{"compound": "Na2HCl", "space_group": "No. 166", "system": "-2.4% biaxial strain in the (0001) plane, other dimensions held", "method": "PBE0@PBE", "calculated lowest direct band-gap energy E_dir [eV]": 6.077}
{"compound": "Ge3Si", "space_group": "P3m1", "method": "rev-vdW-DF2", "lowest optical-branch frequency at the BZ center (negative for an imaginary mode) [cm⁻¹]": 47.23}
{"compound": "CoNi3", "space_group": "No. 166", "system": "+1.5% biaxial strain in the (0001) plane", "method": "PET-OMat-S (machine-learned potential)", "E(ε) − E(0) [meV atom⁻¹]": 6.117, "avg. in-plane stress (+ = tension) [GPa]": 5.855}
{"compound": "WMo3S8", "space_group": "No. 187", "method": "LAK", "directionally averaged hole effective mass (harmonic mean) [m0]": 0.766}
{"compound": "Ge2ZrNbO6", "space_group": "No. 25", "method": "MACE-MPA-0 (machine-learned potential)", "average volume per atom [Å^3/atom]": 14.4}
{"compound": "HfZr3Ti2N6", "space_group": "No. 8", "system": "+0.5% biaxial strain in the (001) plane", "method": "PBEsol", "d_max from Ti to its first coordination shell [Å]": 2.246, "out-of-plane strain ε_⊥ for the (001) orientation [%]": -0.319}
{"compound": "Mg2Zn3O5", "space_group": "No. 44", "system": "-2.25% biaxial strain in the (001) plane", "method": "PBEsol", "remark": "doubtful", "directionally averaged hole effective mass (harmonic mean) [m0]": 0.772}
{"compound": "Zn4Se3S", "space_group": "No. 221", "method": "PBE", "ΔH_f [eV/atom]": -0.41}